CH$_4$LiN$_3$ (space group P2$_1$/c) (calculated at 300 K) was studied in r2SCAN+rVV10, where its lattice thermal diffusivity equals 1.8 mm²/s and its C$_v$-weighted anharmonic phonon linewidth as % of frequency equals 1.9.